tantalum niobium carbide (Ta4Nb2C5) (C2/m), point defect O_i | DFT (LDA) | binding energy of one added O atom: 3.08 eV | volume that one added O atom takes up: 2.3 Å³ | change of the cell's net moment with one O atom added: 0.00 μB
zirconium aluminum carbide (Zr5Al3C) (P63/mcm), point defect O_i | DFT-r2SCAN | binding energy of one added O atom: 4.17 eV | volume that one added O atom takes up: 2.5 Å³ | change of the cell's net moment with one O atom added: 0.00 μB
inverse perovskite InSc3N, point defect O_i | revTPSS | binding energy of one added O atom: 3.69 eV | volume that one added O atom takes up: 5.4 Å³ | change of the cell's net moment with one O atom added: 0.00 μB
Fe5GeB2 (I4/mcm), interstitial O | DFT-r2SCAN | binding energy of one added O atom: 0.37 eV | volume that one added O atom takes up: 9.0 Å³ | change of the cell's net moment with one O atom added: 1.18 μB
scandium tin antimonide (Sc2SnSb) (Cmcm), point defect O_i | DFT-r2SCAN | binding energy of one added O atom: 3.30 eV | volume that one added O atom takes up: 11.3 Å³ | change of the cell's net moment with one O atom added: 0.00 μB
tantalum germanide (Ta5Ge3) (I4/mcm), point defect O_i | DFT-r2SCAN | binding energy of one added O atom: 2.34 eV | volume that one added O atom takes up: 9.9 Å³ | change of the cell's net moment with one O atom added: 0.00 μB
ZrNbAl6 (P4/mmm), interstitial O | DFT-r2SCAN | binding energy of one added O atom: 2.35 eV | volume that one added O atom takes up: 5.7 Å³ | change of the cell's net moment with one O atom added: 0.00 μB
Pd7In intermetallic (I4/mmm), point defect O_i | DFT-r2SCAN | binding energy of one added O atom: -0.50 eV | volume that one added O atom takes up: 13.4 Å³ | change of the cell's net moment with one O atom added: 0.00 μB
Zr4C3N (R-3m), point defect O_i | DFT-r2SCAN | binding energy of one added O atom: 0.75 eV | volume that one added O atom takes up: 11.2 Å³ | change of the cell's net moment with one O atom added: 0.00 μB
Ti6CO2 (P-31m), point defect O_i | DFT-r2SCAN | binding energy of one added O atom: 5.41 eV | volume that one added O atom takes up: 1.9 Å³ | change of the cell's net moment with one O atom added: 0.00 μB
zirconium tantalum carbide (ZrTa2C) (Cmmm), point defect O_i | DFT-r2SCAN | binding energy of one added O atom: 4.45 eV | volume that one added O atom takes up: 4.6 Å³ | change of the cell's net moment with one O atom added: 0.00 μB
hafnium gallium antimonide (Hf2GaSb3) (P-4m2), point defect O_i | DFT-r2SCAN | binding energy of one added O atom: 2.66 eV | volume that one added O atom takes up: 12.9 Å³ | change of the cell's net moment with one O atom added: 0.00 μB
CoGaSn intermetallic (F-43m), point defect O_i | DFT-r2SCAN (remark: with the framework broken) | binding energy of one added O atom: 0.98 eV
niobium sulfide (Nb14S5) (Pnma), point defect O_i | DFT-r2SCAN | binding energy of one added O atom: 3.28 eV | volume that one added O atom takes up: 4.3 Å³ | change of the cell's net moment with one O atom added: 0.00 μB
Pt3Ag2 (R-3m), interstitial O | BEEF-vdW | binding energy of one added O atom: -0.90 eV | volume that one added O atom takes up: 16.6 Å³ | change of the cell's net moment with one O atom added: 0.00 μB
niobium germanide (Nb3Ge2) (P4/mbm), point defect O_i | DFT-r2SCAN | binding energy of one added O atom: 2.44 eV | volume that one added O atom takes up: 7.0 Å³ | change of the cell's net moment with one O atom added: 0.00 μB
Ba4Nb14O23 (Cmmm), interstitial O | DFT-r2SCAN | binding energy of one added O atom: 1.98 eV | volume that one added O atom takes up: 5.7 Å³ | change of the cell's net moment with one O atom added: 0.00 μB
Ti3Ga2N (P4132), interstitial O | DFT-PBEsol | binding energy of one added O atom: 2.05 eV | volume that one added O atom takes up: 10.3 Å³ | change of the cell's net moment with one O atom added: 0.00 μB
HfPd6Sn intermetallic (P4/mmm), point defect O_i | DFT-r2SCAN | binding energy of one added O atom: 0.71 eV | volume that one added O atom takes up: 12.3 Å³ | change of the cell's net moment with one O atom added: 0.00 μB
ordered Hg0.2Cd0.8S (R3m), point defect O_i | r²SCAN+rVV10 | binding energy of one added O atom: -0.04 eV | volume that one added O atom takes up: 6.1 Å³ | change of the cell's net moment with one O atom added: 0.00 μB
Pd15InBi4 (P4/mmm), interstitial O | DFT-r2SCAN | binding energy of one added O atom: 0.17 eV | volume that one added O atom takes up: 12.6 Å³ | change of the cell's net moment with one O atom added: 0.00 μB
mercury cadmium oxide (HgCd5O6) (C2/m), point defect O_i | DFT-r2SCAN | binding energy of one added O atom: -1.25 eV | volume that one added O atom takes up: 15.2 Å³ | change of the cell's net moment with one O atom added: 0.00 μB
hafnium nitride (Hf5N4) (R-3m), point defect O_i | DFT-r2SCAN | binding energy of one added O atom: 5.30 eV | volume that one added O atom takes up: -0.4 Å³ | change of the cell's net moment with one O atom added: 0.00 μB
scandium hafnium nitride (ScHf4N5) (R-3m), point defect O_i | DFT-r2SCAN | binding energy of one added O atom: 1.00 eV | volume that one added O atom takes up: 12.0 Å³ | change of the cell's net moment with one O atom added: 0.00 μB
ordered Ge0.5Si0.5S2 (I-4), point defect O_i | DFT-r2SCAN (remark: with the framework broken) | binding energy of one added O atom: 0.92 eV
scandium zinc nitride (Sc2ZnN) (Cmcm), point defect O_i | DFT-r2SCAN | binding energy of one added O atom: 5.38 eV | volume that one added O atom takes up: 2.7 Å³ | change of the cell's net moment with one O atom added: 0.00 μB
Pd8Cu2In intermetallic (C2/m), point defect O_i | DFT-r2SCAN | binding energy of one added O atom: -0.40 eV | volume that one added O atom takes up: 11.7 Å³ | change of the cell's net moment with one O atom added: 0.00 μB
CoCu2GdBa2O7 (Pmmm), point defect O_i | r²SCAN+U | binding energy of one added O atom: 1.57 eV | volume that one added O atom takes up: 9.3 Å³ | change of the cell's net moment with one O atom added: 0.00 μB | size of the change of volume on adding one O atom: 9.29 Å³
orthorhombic dinickel silicide, point defect O_i | DFT-r2SCAN | binding energy of one added O atom: 0.03 eV | volume that one added O atom takes up: 9.7 Å³ | change of the cell's net moment with one O atom added: 0.00 μB
Mn2SiO4 (Pnma), interstitial O | r²SCAN+U | binding energy of one added O atom: 0.03 eV | volume that one added O atom takes up: 0.5 Å³
HfTaN2 (Pbcm), interstitial O | DFT-r2SCAN | binding energy of one added O atom: 0.61 eV | volume that one added O atom takes up: 10.9 Å³ | change of the cell's net moment with one O atom added: 0.00 μB
magnesium zinc telluride (Mg2ZnTe3) (Cc), point defect O_i | r²SCAN+rVV10 | binding energy of one added O atom: 1.43 eV | volume that one added O atom takes up: 4.7 Å³ | change of the cell's net moment with one O atom added: 0.00 μB